{"formula": "NbAl8", "sg": "I4/mmm", "xc": "optB86b-vdW", "atomic volume [Å³ per atom]": 16}